{"formula": "diamond cubic Si", "sg": "Fd-3m", "case": "point defect Ti_i, overall spin moment 2 μB when the defect charge is +2, 3 μB when it is +1", "xc": "DD-r²SCAN", "remark": "this level is far from its measurements", "mass-weighted atomic displacement between the relaxed +2 and +1 charge states [amu^½ Å]": 0.82, "largest atomic displacement between the +2 and +1 charge states [Å]": 0.06}
{"formula": "monoclinic HfO2", "sg": "P2_1/c", "case": "point defect Te_O, on O bonded to 4 Hf at 2.20 Å on average, magnetization 1 μB per cell at charge +3 and 0 μB per cell at charge +2, not the lowest-energy form at charge +2", "xc": "DD-r²SCAN", "remark": "it has rearranged away from the named sites; one charge is never the lowest (negative U)", "mass-weighted atomic displacement between the relaxed +3 and +2 charge states [amu^½ Å]": 3.51, "largest atomic displacement between the +3 and +2 charge states [Å]": 0.26}
{"formula": "4H-SiC", "sg": "P6_3mc", "case": "point defect Fe_i, net spin moment: 3 μB for charge +1, 2 μB for charge 0, metastable defect configuration for charge +1", "xc": "HSE06", "mass-weighted atomic displacement between the relaxed +1 and 0 charge states [amu^½ Å]": 0.89, "largest atomic displacement between the +1 and 0 charge states [Å]": 0.07}
{"formula": "β-Si3N4", "sg": "P6_3/m", "case": "point defect N_i, net spin moment: 1 μB for charge 0, 0 μB for charge -1, metastable defect configuration for charge -1", "xc": "r2SCAN", "mass-weighted atomic displacement between the relaxed 0 and -1 charge states [amu^½ Å]": 1.13, "largest atomic displacement between the 0 and -1 charge states [Å]": 0.14}